Calculated properties

Formula, Space group, Method, Size of the In NMR quadrupolar coupling C_Q [MHz], Highest pure quadrupole resonance frequency of indium [MHz]
Mg3Pd2In, P4/mmm, DFT (r2SCAN), 17.1, 2.85